First-principles data

hydroxylated h-La2O3(0001) (rearranged, surface OH) after OH → F substitution at 10.0 nm⁻², removal of one surface atom as LaF3(g), 1.20 nm^2 surface supercell by rev-vdW-DF2//r²SCAN+rVV10 (remark: not checked against measurements; a rebuilt layer, which a real surface needn't reach; an upper bound) => E_rem, lowest value among the sites found, any ligands sourced from the surface 5.53 eV
the gas-phase dissociative electron attachment e⁻ + CuEt → Cu⁻ + C2H5 by r²SCAN-D4//ωB97X-D3(BJ) (remark: not checked against measurements) => thermochemical reaction threshold ΔE(0 K) 0.97 eV